Q: What does hybrid DFT (HSE06) give for a vacancy of P in zinc-blende InP [F-43m] (charge +2, spin 1/2, about C3v symmetry, nucleus: P with 4 In at 2.51 to 2.59 Å, 2.51 Å from the atom with the most spin, mean of 6 alike) (remark: this charge is never the stable one; the isotropic part lacks core polarization)?
A: The smallest-magnitude principal value of the ³¹P hyperfine tensor is 2.35 MHz, the intermediate-magnitude principal value of the ³¹P hyperfine tensor is 3.45 MHz and the largest-magnitude eigenvalue of A(³¹P) is 17.1 MHz.